Calculated properties

With r2SCAN+U, we obtain for orthorhombic SrCo₃(PO₄)₃ (#74) an energy offset ΔE to the next same-spin valence band of 0.00 eV. Calculations on Fr2(NH3)H2 (Cm) with r2SCAN meta-GGA yield an E_hull of 15 meV/atom, a D_calc of 4.39 g cm⁻³ and a formation energy per atom including spin-orbit coupling of -0.250 eV atom⁻¹. With r2SCAN+rVV10, we obtain for monoclinic Bi (#12) a worst-axis ρ_0λ of 12.8 ×10⁻¹⁶ Ω m². Calculations on C6H5Cl2NaO4S (P21/c) with r2SCAN+rVV10 yield a ⟨q_Bader⟩(Na) of 0.90 e, a ⟨q_Bader⟩(H) of 0.31 e, a ⟨q_Bader⟩(C) of 0.02 e, a ⟨q_Bader⟩(O) of -1.38 e, a ⟨q_Bader⟩(S) of 3.46 e and a ⟨q_Bader⟩(Cl) of -0.23 e. With r2SCAN+rVV10, we obtain for triclinic C₇H₂BrF₄NO (#2) a formation energy per atom of -0.5 eV atom⁻¹. Calculations on beta-Ge₃N₄ (#176) with r2SCAN meta-GGA yield a ⟨q_Bader⟩(Ge) of 2.20 e and a ⟨q_Bader⟩(N) of -1.65 e. Calculations on monoclinic YAsO₄ (#14) with r2SCAN meta-GGA yield an energy separation ΔE to the next valence band of 0.00 eV. With HSE06 hybrid DFT, we obtain for monoclinic Tl₂CeTmSe₄ (thallium cerium thulium selenide) (#10) (remark: 4f levels left out) a calculated minimum vertical gap between the valence and conduction bands of 1.93 eV.